r2SCAN+rVV10 gives a single Ge adatom on Cu(110) a dTS(ad–Cu), shortest, lowest-barrier hop of 2.29 Å, a height above the topmost atom of the clean surface at the saddle point of the lowest-barrier hop of 1.15 Å, a net atomic charge from Bader analysis at the saddle of the easiest hop of 0.05 e and a magnitude of the adatom's Hirshfeld spin moment at the transition state of the lowest-barrier hop of 0.00 μB.
r2SCAN+rVV10 gives an isolated W adatom on a pseudomorphic Cu monolayer on Ir(111) (remark: the added element's arrangement is assumed) a dTS(ad–Cu), shortest, lowest-barrier hop of 2.39 Å, a height above the topmost atom of the clean surface at the saddle point of the lowest-barrier hop of 1.72 Å, a net atomic charge from Bader analysis at the saddle of the easiest hop of 0.30 e and a magnitude of the adatom's Hirshfeld spin moment at the transition state of the lowest-barrier hop of 3.16 μB.